GGA-PBE run on D022 HfGa₃ in I4/mmm, no. 139 finished: shear modulus μ = 71 GPa, tensile modulus = 173 GPa
r²SCAN run on Pb₂La₂O₇ (lead lanthanum oxide) in Cmc2₁, no. 36 finished: high-frequency dielectric constant ε_∞ (r2SCAN) = 5.55
r2SCAN+U run on Na2MnF5 in P4/mcc finished: density = 2.63 g/cc
r²SCAN run on SrZnAsF in P4/nmm finished: bulk modulus B = 60 GPa
r2SCAN+rVV10 run on LiLa2RuO6 in R-3 finished: decomposition energy (negative if stable) = 6 meV/atom
HSE run on YBiTeS2 in R3m finished: computed smallest direct band-gap energy E_g,dir = 1.78 eV
DFT (HSE06) run on Zn₂FeO₃ (zinc iron oxide) in I4̄m2, no. 119, start: HSE06 finished: energy gap E_g of the HSE06 starting point for one-shot GW = 0.81 eV
r²SCAN run on MgNi₂H₃ (magnesium nickel hydride) in Cmce, no. 64 finished: net magnetic moment μ = 0.00 μB per atom
GGA-PBE run on K₂SnAs₂S₆ in P3̄, no. 147 finished: computed smallest direct band-gap energy E_g,dir = 1.30 eV
r²SCAN run on Tm₃ScO₆ (thulium scandium oxide) in R3, no. 146 finished: atomic volume = 13.2 Å³ per atom
r²SCAN run on pyrite-type PdF₂ finished: density = 6.33 g/cc, decomposition energy (negative if stable) = -95 meV/atom, atomization energy per atom = 3.37 eV per atom [lab value: PdF2 (phase not stated): cohesive energy = 3.46 eV per atom (heats of formation); PdF2 (rutile, P42/mnm): density = 5.85 g/cm³]
GGA-PBE run on Tb-Pd-Ag compound Tb₂PdAg in Fm3̄m, no. 225 finished: E_f = -0.59 eV per atom